DFT results

amorphous InGaZnO4 of low density (5.53 g/cm³), O atom (bonded to 1 In and 2 Ga at 1.85 to 2.28 Å), defect-free, quenched sample 4 by r²SCAN with semicore states (remark: such values missed their lab check; a learned potential made the glass) -> quadrupole coupling C_Q of ¹⁷O 5.64 MHz